AgAuIn2Te8 (P-1)
functional: DFT-r2SCAN
average nearest-neighbor distance around Ag (CN = 6): 2.956 angstrom

Ca2Ni6Cu3Ag (Imm2)
functional: DFT-r2SCAN
average nearest-neighbor distance around Ag (CN = 6): 2.546 angstrom